intermetallic VFeGa, thin film exposing the (110) face, thickness of about 10 Å, with substitution of the outermost Ga by In by r²SCAN (remark: doubtful) -> mean density of states in a window of roughly ±0.2 eV centred on EF 0.547 states/eV per atom, spin polarisation near the Fermi level -0.85 %, largest atomic spin magnetic moment 2.256 Bohr magnetons
intermetallic Yb2PdPt5 [I4/mmm] by LDA -> formation enthalpy -0.90 eV atom⁻¹